Computed values

DFT-r2SCAN gives an O atom (bonded to 2 In and 2 Zn; 3.49 Å from the defect) at interstitial H (charge -1; as a hydroxyl; nearest metals Zn at 2.4 Å, Ga at 2.6 Å, In at 2.6 Å, In at 2.9 Å and Zn at 3.2 Å) in glassy InGaZnO₄ (remark: not checked against measurements; a learned potential made the glass; it may ionize in a larger cell; metals trap two of the electrons, and in HSE06 such forms are almost never as stable as charge +1; includes a lasting rearrangement of the glass; without the cell's charged background, about 0.2 eV higher per unit of positive charge; with the core hole its sign may differ) an initial-state O 1s core-level binding energy shift relative to the O average in the defect-free film of 0.40 eV and a defect-induced initial-state shift in the O 1s binding energy of the same atom of 0.33 eV.